{"formula": "Ag2 Cl6 Te1", "sg": "R-3", "case": "ordered R-3 structure with 33% unlike-atom pairs", "xc": "rev-vdW-DF2", "remark": "doubtful: a label or description may not fit the structure that was computed", "E_rel (reference: R-3 ordering, 67% unlike pairs) [meV per atom]": 19.25}